Ca-Mg-Pd compound CaMg4Pd2 (P42/mnm), (001) surface plane, 8.8 Å thick
functional: HSE06
calculated band gap: 0.00 eV

ordered Sc0.8Ga0.2N (Immm), (010) surface plane, 8.9 Å thick
functional: HSE06
calculated band gap: 1.66 eV